DFT results

adsorbate-free Pt(111) surface, ordered monolayer of the carboxylic acid C7H6O2 (R-COOH → RCOO* + ½ H2, R = phenyl), molecular coverage 4.28 nm⁻², 2 per periodic cell by optB88-vdW on rev-vdW-DF2 geometries (remark: not checked against measurements) → average reaction energy per adsorbate (uncoated surface and gas as reference, negative = favourable) -0.77 eV